First-principles data

We ran r2SCAN+rVV10 on a Mo vacancy near the interface of amorphous HfO2 on monolayer MoS2 (3.0 Å into the monolayer MoS2 from interface 1, at a site bonded to 6 S) (remark: one site in one model; one charge is only metastable; the carrier is trapped on other atoms nearby; not converged with the cell's size; the same calculation in HSE06 missed its lab check) and found that its transition level above valence band of monolayer MoS2 (-2/-3) is 1.83 eV.
When AlN (space group P63mc) doped with 1.3×10²¹ cm⁻³ Si (2.78% of the Al sublattice) (periodic array of neutral dopants, at the undoped r2SCAN lattice, site symmetry m, no spin-orbit coupling) is calculated with DFT-r2SCAN (remark: not checked against measurements; another form is close in energy, and other methods may prefer it), the calculated mean energy of the majority-spin impurity band in the gap (above the valence band edge) is 4.24 eV, the calculated bottom of the majority-spin impurity band in the gap (above the valence band edge) is 4.05 eV, the calculated top of the majority-spin impurity band in the gap (above the valence band edge) is 4.33 eV, the filling of the majority-spin impurity band in the gap is 100 %, the share on Si of the majority-spin impurity band in the gap is 20 % and the share on Si's neighbors of the majority-spin impurity band in the gap is 30 %.